Calculated properties

| crystal | space group | system | functional | remark | result |
|---|---|---|---|---|---|
| Ba5AgZn4 | P4/mmm | - | r2SCAN+SOC | - | N(E) within ~0.2 eV of E_F 0.885 states/eV per atom |
| Rb2Sc2As2S | I4/mmm | - | DFT-r2SCAN | - | N(E) within ~0.2 eV of E_F 0.251 states/eV per atom |
| Bi2FeAlO6 | P4/mmm | - | DFT-r2SCAN | - | N(E) within ~0.2 eV of E_F 0.054 states/eV per atom; spin polarisation of the electronic states near the Fermi level 60.14 %; largest atomic spin magnetic moment 4.129 Bohr magnetons |
| C15 NbCo2 | Fd-3m | -1.5% uniaxial strain along [001] | DFT-r2SCAN | doubtful: the average over energy may be far from the value at the Fermi level itself, and can even change the other way | N(E) within ~0.2 eV of E_F 1.460 states/eV per atom |
| Co2Pd2Ni3 | Cm | - | HISS | - | N(E) within ~0.2 eV of E_F 0.299 states/eV per atom; spin polarisation of the electronic states near the Fermi level -28.12 %; largest atomic spin magnetic moment 2.491 Bohr magnetons |
| MnCoAl | I4mm | - | DFT-PBEsol | - | N(E) within ~0.2 eV of E_F 0.993 states/eV per atom; ⟨v_F⟩ 2.011 10⁵ m/s; spin polarisation of the electronic states near the Fermi level 40.40 %; G_VRH 87.89 GPa; Young's modulus E in the Hill approximation 222.2 GPa; C11 238.4 GPa |
| TiNiCo2 | P4/mmm | at 5 GPa | PBEsol+SOC | - | N(E) within ~0.2 eV of E_F 0.998 states/eV per atom; largest atomic spin magnetic moment 0.816 Bohr magnetons; maximum absolute site-resolved orbital moment m_orb 0.044 Bohr magnetons |
| CuInSb | I4mm | - | LDA+SOC | - | N(E) within ~0.2 eV of E_F 0.424 states/eV per atom |
| Sc2GeSe | P3m1 | - | DFT-r2SCAN | - | N(E) within ~0.2 eV of E_F 0.512 states/eV per atom |
| Pd3Zn2In | P4/mmm | - | DFT-r2SCAN | - | N(E) within ~0.2 eV of E_F 0.361 states/eV per atom |
| La3Ru2Ge3 | C2/m | on the lattice of La3Ru2Sn3 | r2SCAN+SOC | - | N(E) within ~0.2 eV of E_F 0.398 states/eV per atom |
| TiNb3C4 | Pmm2 | - | vdW-DF3-opt1 | - | N(E) within ~0.2 eV of E_F 0.462 states/eV per atom |
| Na6CdSn2 | C2/m | -2% biaxial strain in the (100) plane | DFT-PBEsol | - | N(E) within ~0.2 eV of E_F 0.165 states/eV per atom; strain energy per atom 3.316 meV atom⁻¹; ⟨σ_∥⟩ (tension positive) -0.773 GPa |
| FePt4Ni2Pd | Pm | - | DFT (LDA) | - | N(E) within ~0.2 eV of E_F 1.246 states/eV per atom; spin polarisation of the electronic states near the Fermi level -47.83 %; largest atomic spin magnetic moment 2.979 Bohr magnetons |
| Nb2Ir3Co3 | P-6m2 | on the lattice of Mo2Ir3Co3 | DFT-r2SCAN | - | N(E) within ~0.2 eV of E_F 0.688 states/eV per atom; spin polarisation of the electronic states near the Fermi level -40.69 %; largest atomic spin magnetic moment 1.253 Bohr magnetons |
| W3Cr2 | P4/mmm | - | WC | - | N(E) within ~0.2 eV of E_F 0.608 states/eV per atom |
| Ti3MoRu3Co | P4mm | - | DFT-HSE06 | - | N(E) within ~0.2 eV of E_F 0.287 states/eV per atom; spin polarisation of the electronic states near the Fermi level 9.32 %; largest atomic spin magnetic moment 1.974 Bohr magnetons |
| cadmium oxide | Fm-3m | -0.8% biaxial strain in the (001) plane | DFT (LDA) | - | N(E) within ~0.2 eV of E_F 0.210 states/eV per atom; ⟨v_F⟩ 2.276 10⁵ m/s; strain energy per atom 1.422 meV atom⁻¹; ⟨σ_∥⟩ (tension positive) -2.181 GPa |
| YZn3Al2 | Cmmm | - | BEEF-vdW | - | N(E) within ~0.2 eV of E_F 0.467 states/eV per atom |
| ordered PbSi0.25Ge0.75 | Pmm2 | - | optB86b-vdW | - | N(E) within ~0.2 eV of E_F 0.473 states/eV per atom |
| ordered TaGa0.75Al0.25 | Pmm2 | - | v2-sregTM | - | N(E) within ~0.2 eV of E_F 0.236 states/eV per atom |
| HfFe5 | F-43m | +1% biaxial strain in the (001) plane | DFT-r2SCAN | - | N(E) within ~0.2 eV of E_F 0.365 states/eV per atom; spin polarisation of the electronic states near the Fermi level -23.98 %; largest atomic spin magnetic moment 3.056 Bohr magnetons; local orbital moment on the most magnetic species 0.044 Bohr magnetons; strain energy per atom 2.440 meV atom⁻¹; ⟨σ_∥⟩ (tension positive) 2.837 GPa |
| Ni2CuSb | P4/mmm | - | WC | - | N(E) within ~0.2 eV of E_F 0.767 states/eV per atom; ⟨v_F⟩ 3.853 10⁵ m/s |
| SrZrSb2 | R-3m | - | DFT-HSE06 | - | N(E) within ~0.2 eV of E_F 0.149 states/eV per atom |
| Mg2AlSi2 | Immm | -0.8% uniaxial strain along [010] | r2SCAN+D3(BJ) | - | N(E) within ~0.2 eV of E_F 0.311 states/eV per atom; strain energy per atom 0.731 meV atom⁻¹; uniaxial stress σ (positive in tension) -1.746 GPa |
| Co5Ir | P4/mmm | -1.5% biaxial strain in the (001) plane | DFT-PBEsol | - | N(E) within ~0.2 eV of E_F 1.272 states/eV per atom; spin polarisation of the electronic states near the Fermi level -43.07 %; largest atomic spin magnetic moment 1.653 Bohr magnetons; strain energy per atom 5.275 meV atom⁻¹; ⟨σ_∥⟩ (tension positive) -5.096 GPa |
| RuNi3Co2 | P3m1 | - | DFT (LDA) | - | N(E) within ~0.2 eV of E_F 1.538 states/eV per atom; spin polarisation of the electronic states near the Fermi level -45.76 %; largest atomic spin magnetic moment 1.666 Bohr magnetons |
| CeCoSi | P4/nmm | +1.5% uniaxial strain along [001], other dimensions held | DFT-PBEsol | doubtful | N(E) within ~0.2 eV of E_F 1.625 states/eV per atom |
| Rh5TlAl4 | P4/mmm | - | HSE03 | - | N(E) within ~0.2 eV of E_F 0.224 states/eV per atom |
| platinum | R-3m | -1% biaxial strain in the (0001) plane | DFT-PBEsol | - | N(E) within ~0.2 eV of E_F 1.710 states/eV per atom; ⟨v_F⟩ 3.834 10⁵ m/s; strain energy per atom 3.744 meV atom⁻¹; ⟨σ_∥⟩ (tension positive) -4.603 GPa |
| Ti3Mo4 | I4/mmm | at 5 GPa | DFT-r2SCAN | - | N(E) within ~0.2 eV of E_F 0.984 states/eV per atom |
| Cd2SnCuO4 | Imm2 | - | r2SCAN+D3(BJ) | - | N(E) within ~0.2 eV of E_F 0.234 states/eV per atom |